DFT results

| formula | system | theory | d_min(Y–O_ligand) [Å] | longest bond length from Y to the ligand's O [Å] | distance from Y to the nearest coordinated water oxygen [Å] | longest Y–OH2 bond length [Å] |
|---|---|---|---|---|---|---|
| [Y(NO3)(H2O)7]²⁺ dissolved in water | capped square antiprismatic, singlet, ligand bound by 2 O; ligand, in any protonation state: nitrate | B3LYP-D4/C-PCM with no outer waters | 2.469 | 2.564 | 2.393 | 2.447 |